DFT results

- Si(111), with one H on each top Si atom, etch step (*Si)GeCl3 + Cl(g) → *Si• + GeCl4(g) (Cl• breaking the last Ge-Si back bond, from the Ge side), 1.15 nm² cell: RPBE//r2SCAN+rVV10 (remark: not checked against measurements; its electronic state is in doubt; without the halogen atom's spin-orbit coupling) energy of reaction from the isolated reactants to the adsorbed products, without desorption -1.22 eV
- aqueous [Hf(OH)2(H2O)6]²⁺, dodecahedral, singlet: ωB97M-V/SMD//B3LYP-D4 with no outer waters Hf–OH Wiberg bond index 0.83, smallest WBI between Hf and a coordinated water molecule 0.30, largest Hf–O(water) Wiberg bond index 0.34
- Br atom loss from gaseous MgBr(NH2) to form Mg(NH2): r2SCAN-D4//ωB97X-D3(BJ) (remark: not checked against measurements) bond dissociation energy D_0 4.21 eV
- α-cristobalite SiO2(101) with 4.9 F per nm², after replacing 1.2 O per nm² by 2 F each, 1.63 nm² cell: r2SCAN+rVV10 average Bader charge on added F atoms coordinated to 1 Si -0.86 e, mean length of the F-Si bonds formed by added F with Si coordination number 1 1.574 Å
- amorphous Si3N4, surface groups: 4.3 NH2/nm² + 4.3 NH/nm², reaction C5HF6O2* + H2 → Hhfac + H* at a full inhibitor layer of hexafluoroacetylacetone (enol) (bound by Hhfac + NH2* → C5HO2F6* + NH3; 1.7 per nm²), 1.16 nm² slab cell, gas phase at 10 Pa: transition-state theory on rev-vdW-DF2//r2SCAN+rVV10 (remark: r2SCAN+rVV10 missed its lab check on layers' densities and losses; its edge-sharing tetrahedra may be unusually reactive; one patch of a glass that a learned potential made; the slab has a lower form) log10 of the net rate per site in s⁻¹ at 150 °C, ignoring competing reactions -21.2, log10 of the net rate per site in s⁻¹ at 250 °C, ignoring competing reactions -16.8, log10 of the net rate per site in s⁻¹ at 350 °C, ignoring competing reactions -13.8, log10 of the net rate per site in s⁻¹ at 450 °C, ignoring competing reactions -11.6
- copper (space group Fm-3m), relaxed shear on the (111) plane in the [11-2] direction at a fixed hydrostatic pressure of −2 GPa, stress and strain measured from equilibrium at that pressure: DFT-r2SCAN relative change in shear-plane spacing at 1.4% shear strain 0.0 %, relative change in shear-plane spacing at 3.5% shear strain 0.1 %, relative change in shear-plane spacing at 7% shear strain 0.1 %, relative change in shear-plane spacing at 10.5% shear strain 0.2 %, relative change in shear-plane spacing at 11.4% shear strain 0.3 %, relative change in shear-plane spacing at 12.2% shear strain 0.3 %
- Sn_4/ML-WSe2 (ML = monolayer), best structure from the search, no reaction with the substrate: HSE06+D3(BJ)//r2SCAN+rVV10 (remark: the same calculation in r2SCAN+rVV10 missed its lab check; the flat form isn't level) E_b = [n E_adatom/slab − E_cluster/slab − (n − 1) E_slab]/n 1.46 eV, average energy per atom needed to remove all atoms of the cluster from the surface to vacuum as free atoms 2.67 eV, E_2 + E_2 − E_N (adsorbed clusters, N the total number of atoms) 2.44 eV
- aqueous substitution reaction between H3PO4 and Si(OH)3(OGa(OH)2(H2O)) yielding Si(OH)3(OP(O)(OH)2) and Ga(OH)3(H2O), undissociated species, c = 1 mol/L, pure H2O as implicit solvent only: ωB97M-V/C-PCM//B3LYP-D4 (remark: checked against only a few measurements) Δ_rG(25 °C) 22.1 kJ/mol
- H_i point defect near the interface of a-Al2O3 on a-InGa3Zn2O8, host a-InGa3Zn2O8, depth from interface 1: 0.6 Å, bonded neighbors: 1 O at q = +1, 1 Ga and 1 Zn at q = -1, Fermi level: VBM of a-InGa3Zn2O8, reservoir: H2 molecules: DFT-HSE06 (remark: one site in one model; its depth differs with its charge; not checked against measurements) E_f (q = -1) 4.04 eV
- Gd in place of Hf at the 180° domain wall on (010) in polar orthorhombic (Pca21) HfO2, with the tetragonal pattern reversed and the polar layers in register, which is locally Pbca, charge -1, defect at (0, 0, 0) of the non-polar parent's cell, one defect per 53 Å² of wall, wall moving with oxygen crossing the cation plane: HSE06 on r2SCAN+rVV10 geometries (remark: not checked against measurements) pristine-wall migration barrier for the same area of wall 0.930 eV
- C2H5 adsorbed on the Co/Si termination of CoSi(100): RPBE//rev-vdW-DF2 (remark: the same calculation in rev-vdW-DF2 missed its lab check) reaction energy of formation from gaseous CH4 and gaseous H2 1.48 eV
- amorphous HfO2 surface with an OH density of 6.7 nm⁻², reaction O-H* + Ta(NMe2)5 → O-Ta(NMe2)4* + HNMe2 (first ligand exchange), 1.19 nm² surface cell: transition-state theory on HSE06-D3(BJ)//r2SCAN+rVV10 (remark: r2SCAN+rVV10 missed its lab check on barriers; a barrierless path may exist; a more strongly bound state lies off this path; one patch of a glass that a learned potential made) log10 of the rate constant in s⁻¹ from the adsorbed state at 100 °C 11.4, log10 of the rate constant in s⁻¹ from the adsorbed state at 200 °C 11.5, log10 of the rate constant in s⁻¹ from the adsorbed state at 300 °C 11.5, log10 of the rate constant in s⁻¹ from the adsorbed state at 400 °C 11.5
- dissociative electron ionisation of an isolated CH3F molecule into CH3⁺, atomic fluorine and 2 outgoing electrons: CCSD(T)//ωB97X-D3(BJ) thermochemical reaction threshold ΔE(0 K) 14.48 eV
- low-density a-InGaZnO4 (ρ = 4.75 g/cm³), O atom (of a hydroxyl; neighbours Ga at 1.85 Å (which has 4 O), In at 2.22 Å (5 O); H at 0.983 Å; 0.98 Å from the defect) at interstitial H (charge -1; as a hydroxyl; nearest metals Ga at 2.3 Å, In at 2.6 Å, Zn at 3.0 Å, Ga at 3.1 Å and In at 3.1 Å): DFT-r2SCAN (remark: such values missed their lab check; a learned potential made the glass; metals trap two of the electrons, and in HSE06 such forms are almost never as stable as charge +1; the sign means little, as η is near 1) ¹⁷O quadrupolar coupling constant C_Q 6.35 MHz, asymmetry parameter of the nuclear quadrupole interaction 0.81
- anatase TiO2 (space group I41/amd), Fe on Ti's site: DD-RSH-CAM (remark: a charge may not be stable; this method missed its lab check on levels) luminescence band width at room temperature for capture of an electron by the defect with charge 0 0.78 eV
- fcc Rh symmetric tilt Σ5 (210)/[001] GB with Ru solute, replacing rhodium 1.2 Å from the grain-boundary plane, one solute atom for every 0.81 nm²: DFT-r2SCAN (remark: this method missed its lab check) energy of the segregated solute minus that of the solute on a substitutional site in bulk Rh -0.05 eV
- perovskite SrTiO3/SrZrO3 (111) superlattice, 2 and 2 cation planes in turn, stress-free, space group Pc, pseudocubic axes a ≤ b ≤ c: PBEsol on r2SCAN+rVV10 geometries (remark: not checked against measurements) average Born effective charge of Zr along the a axis 6.37 e, mean Born charge of zirconium in the b direction 6.38 e, mean Z*_cc(Zr) 6.38 e, average Born effective charge of O along the a axis -3.00 e, mean Born charge of oxygen in the b direction -3.02 e, mean Z*_cc(O) -3.02 e
- amorphous In-Ga-Zn oxide (In:Ga:Zn = 10:1:1), mean spectrum of 8 random O atoms, defect-free, quenched sample 3, 1 eV broadening, energy scale calibrated to ZnO's measured peak: r2SCAN with a full core hole (remark: not checked against measurements; a learned potential made the glass) O K-edge σ_abs at peak 1 of 3 0.80 Mb, O K-edge absorption cross section at the 2nd of 3 peaks 0.83 Mb, O K-edge XANES peak cross-section (peak 3 of 3) 0.69 Mb
- polar orthorhombic (Pca21) ZrO2, (011) film, +2% biaxial strain, single domain, axis 1 = long axis, axis 3 ∥ P (fluorite reference): DFT (LDA) (remark: not checked against measurements) piezoelectric stress constant e33 -1.84 C/m2, piezoelectric stress constant e31 -2.03 C/m2, piezoelectric stress constant e32 -2.02 C/m2, piezoelectric stress constant e15 -0.38 C/m2, piezoelectric stress constant e24 0.71 C/m2
- gaseous CoBr(CO)2, name: bromodicarbonylcobalt: binary-encounter-Bethe (BEB) theory on Hartree-Fock orbitals with an ωB97M-V threshold (remark: not checked against measurements; Hartree-Fock's electronic state may differ from DFT's) 70 eV total electron ionisation (EI) cross-section 11.4 Å², 100 eV total electron ionisation (EI) cross-section 11.4 Å², 200 eV total electron ionisation (EI) cross-section 9.64 Å², 500 eV total electron ionisation (EI) cross-section 6.08 Å², 1000 eV total electron ionisation (EI) cross-section 3.82 Å²
- Pb adatom on freestanding h-BN monolayer with one B vacancy and 3 O substituents on its rim, adsorption site, 71-atom periodic sheet: r2SCAN+rVV10 HOMO energy referenced to vacuum at the atom-bearing face -3.69 eV, E_LUMO − E_vac (atom side) -2.39 eV
- hcp Ru(11-20) with one adsorbed O atom per cell, 80 Å² surface cell: DFT-r2SCAN d(Ru–O), mean over bonds between added atoms and substrate 1.88 Å
- amorphous gallium zinc oxide with an atomic Ga:Zn ratio of 5:1, O atom (bonded to 2 Ga and 1 Zn; 3.02 Å from the defect) at an O vacancy (charge 0; the missing O was bonded to 2 Ga and 2 Zn; nearest metals Ga at 1.5 Å, Ga at 1.7 Å, Zn at 2.5 Å, Zn at 2.6 Å and Ga at 3.3 Å): DFT-r2SCAN (remark: such values missed their lab check; a learned potential made the glass) ¹⁷O quadrupolar coupling constant C_Q 6.02 MHz, asymmetry parameter of the nuclear quadrupole interaction 0.19
- gas-phase ligand-exchange reaction MoF6 + AlCl3 → MoClF5 + AlCl2F: ωB97M-V//ωB97X-D3(BJ) (remark: not checked against measurements) ΔH_TS (298 K, singlet, step 2 of 2, vs. separated reactants) -1.0 kJ/mol
- 180° domain wall on (10-10) in R3c LiNbO3, 180° X wall, ε_xx = ε_yy = -2%, z ∥ polar axis: r2SCAN+rVV10 (remark: not checked against measurements; the cell's two walls differ) areal energy density of the domain wall 208.8 mJ/m², activation energy per unit area for moving the entire domain wall one step 33.2 mJ/m², critical field for barrierless motion of the entire domain wall at 0 K 5.5 MV/cm
- gas-phase silylation Mo((CH3)3CN)2(N(CH3)2)2 + Si2H6 → Mo((CH3)3CN)2(N(CH3)2)(SiH3) + SiH3N(CH3)2: transition-state theory with Eckart tunneling on r2SCAN-D4//ωB97X-D3(BJ) (remark: not checked against measurements) log10(k_∞/cm³ molecule⁻¹ s⁻¹) at 100 °C -28.0, log10(k_∞/cm³ molecule⁻¹ s⁻¹) at 200 °C -25.7, log10(k_∞/cm³ molecule⁻¹ s⁻¹) at 300 °C -24.2, log10(k_∞/cm³ molecule⁻¹ s⁻¹) at 400 °C -23.0
- cleavage of chain-like *C6 into *CCCCC and *C on the Si-terminated (111) facet of NiSi2, chain-C6: a chain of bare carbon atoms: harmonic transition-state theory on optB88-vdW//rev-vdW-DF2 (remark: the same calculation in rev-vdW-DF2 missed its lab check on barriers; the surface itself rearranges; no saddle, and the path may rise further) log10 k_fwd (s⁻¹) at 200 °C -4.4, log10 k_fwd (s⁻¹) at 300 °C -0.8, log10 k_fwd (s⁻¹) at 400 °C 1.6, base-10 logarithm of the per-site reverse rate constant in s⁻¹ at 300 °C and unit coverages 13.1
- aluminium nitride, Si-B pair (Si_Al–B_Al), ground-state structure at each charge state q: DFT-HSE06 (remark: a charge isn't stable at this strain; not checked against measurements) (0/-1) charge transition level above the VBM at -2% biaxial strain in the (001) plane 5.372 eV
- gaseous GaHMeCl⁺, doublet, cation of: chlorohydrido(methyl)gallium: ωB97X-D3(BJ) zero-point energy 1.137 eV, lowest normal-mode frequency (harmonic) 24 cm^-1, highest ν_harm 3260 cm^-1
- moly disilicide (space group I4/mmm), C11b-type, under equal biaxial tensile strains in (001), zero stress normal to the plane: DFT-r2SCAN strain energy at 12% biaxial strain 440.1 meV/atom, strain energy at 14% biaxial strain 563.4 meV/atom, strain energy at 16% biaxial strain 689.4 meV/atom, strain energy at 18% biaxial strain 814.9 meV/atom
- Si–O bond cleavage in Si(OH)3-OAl(OH)2(H2O) (aluminum silicate cluster model) by HF in aqueous solution, extra explicit waters: 3, etchant: 1 M, mechanism: associative: ωB97M-V/C-PCM//B3LYP-D4 (remark: this method missed its lab check; includes the metal's uptake of water; the metal may hold too few waters; forms with a further bridge, which can be much lower, were left out) ΔG(separated reactants → reactant complex) at 25 °C -20.3 kJ/mol, Gibbs free energy of the first transition state (Si-F bond formation and 2 H transfers) relative to the separated reactants at 25 °C 49.4 kJ/mol, Gibbs free energy of the first intermediate (adduct) relative to the separated reactants at 25 °C 40.5 kJ/mol, free energy of intermediate 2 (an adduct) with respect to the isolated reactants at 25 °C 9.2 kJ/mol, free energy of the third activated complex (H transfer) relative to the sum of the individual reactant free energies at 25 °C 26.0 kJ/mol, ΔG(INT3, adduct) vs. separated reactants at 25 °C 17.4 kJ/mol
- 4H-SiC (P63mc) doped with boron to 1.0×10²¹ cm⁻³ (2.08% of the carbon sites), charge-neutral periodic doping, quasicubic site bonded to 4 silicon atoms, cell fixed to the undoped r2SCAN lattice, dopant site symmetry 3m, no spin-orbit interaction: TASK on r2SCAN geometries (remark: not checked against measurements; another form is close in energy, and other methods may prefer it; one dopant per cell can't show mixed charge states) number of delocalised holes introduced per dopant 1